First-principles data

compound; symmetry; theory; remark; highest zone-center phonon frequency [cm-1]
As1 Cs1 Li2; #166; PET-MAD-S 1.6 (machine-learned potential); without LO-TO splitting; 442